When LaCuGa6 (space group P4/mmm) is calculated with DFT-HSE06, the V/N is 18.8 Å³/atom.
We ran DFT-PBEsol on Rb2NaRhI5Br (space group Cm) and found that its V/N is 39.1 Å³/atom.